DFT results

With r2SCAN, we obtain for SrWF6 in Fm-3m (started as Fm-3m) an E − E(P312) of -14.74 meV per atom.